Computed values

## cubic CdNi3O4 [Pm-3n]
OFR2 results
average DOS within approximately ±0.4 eV of the Fermi level: 0.358 states/eV per atom

## MnPd2 [Pnma]
DFT-r2SCAN results
average DOS within approximately ±0.4 eV of the Fermi level: 0.365 states/eV per atom
largest on-site spin moment: 4.180 μ_B
measured: ordered moment = 4 μB (orthorhombic, powder, for Mn, sample with 32 at% Mn, neutron diffraction)

## Cu2WO5 [C2/m]
DFT-PBEsol results
average DOS within approximately ±0.4 eV of the Fermi level: 0.430 states/eV per atom
largest on-site spin moment: 0.000 μ_B

## tetragonal SrCaMgAl7 [P-4m2], at a pressure of 6 GPa
DFT-PBEsol results
average DOS within approximately ±0.4 eV of the Fermi level: 0.264 states/eV per atom

## trigonal Ti4ZrTe10 [P-3m1]
r2SCAN+D3(BJ) results
average DOS within approximately ±0.4 eV of the Fermi level: 0.450 states/eV per atom

## tetragonal BaTa4C6 [P4/mmm]
DFT (LDA) results
average DOS within approximately ±0.4 eV of the Fermi level: 0.534 states/eV per atom

## tetragonal ZrNbMo2Cr4C4 [I4mm], at a pressure of 2.5 GPa
DFT-PBEsol results
average DOS within approximately ±0.4 eV of the Fermi level: 0.617 states/eV per atom

## cubic La3Te4 [I-43d], +1% axial strain in the [110] direction
optB88-vdW results
average DOS within approximately ±0.4 eV of the Fermi level: 0.889 states/eV per atom

## orthorhombic Pt3Pd2In [Fddd], (001)-plane biaxial strain: -1%
DFT-r2SCAN results
average DOS within approximately ±0.4 eV of the Fermi level: 0.803 states/eV per atom
direction-averaged in-plane stress σip (positive for tension): -2.706 GPa

## hexagonal Mn2Ir3Ge [P6_3/mmc]
DFT-PBEsol results
remark: not the ground state
average DOS within approximately ±0.4 eV of the Fermi level: 0.776 states/eV per atom
spin polarisation near the Fermi level: 14.31 %
G_Hill: 39.49 GPa
Young's modulus (Voigt–Reuss–Hill average): 111.4 GPa
elastic constant C11: 321.4 GPa
elastic constant C12: 168.3 GPa

## orthorhombic Sr4Pd8Bi3Sb [Fmm2]
DFT-PBEsol results
average DOS within approximately ±0.4 eV of the Fermi level: 0.478 states/eV per atom

## trigonal Nb2W2S7Se [P3m1], +3.6% [1-100]/[0001] shear strain
DFT (LDA) results
average DOS within approximately ±0.4 eV of the Fermi level: 0.378 states/eV per atom